Sc,W co-doped antipolar orthorhombic Pbca HfO₂ with 12.5% Sc and 6.25% W on the cation sites, zero stress, one Hf₂₆Sc₄W₂O₆₄ special quasirandom structure (SQS) by HSE06 on r2SCAN+rVV10 geometries (remark: not checked against measurements) → energy referenced to the polar Pca21 structure -4.0 meV per formula unit
P42/nmc-phase ZrO₂ whose cation sites are 6.25% Ta and whose anion sites are 3.12% N, zero stress, one Zr₃₀Ta₂O₆₂N₂ special quasirandom structure (SQS) by DFT (LDA) (remark: the same calculation in r2SCAN+rVV10 missed its lab check) → energy referenced to the polar Pca21 structure 17.6 meV per formula unit
monoclinic (P21/c) Hf0.25Zr0.75O2 with Sc on 6.25% of the cation sites and compensating vacancies on 1.56% of the O sites, stress-free, one quasi-random Zr23Hf7Sc2O63 cell by HSE06 on r2SCAN+rVV10 geometries (remark: not checked against measurements) → energy referenced to the polar Pca21 structure -65.3 meV per formula unit
antipolar orthorhombic (Pbca) Hf0.5Zr0.5O2 with La on 6.25% of the cation sites and P on 6.25% of the cation sites, stress-free, one quasi-random Hf14Zr14La2P2O64 cell by HSE06 on r2SCAN+rVV10 geometries (remark: not checked against measurements; the polar phase is strongly distorted; a more distorted form of the stress-free polar phase is lower) → energy referenced to the polar Pca21 structure -15.3 meV per formula unit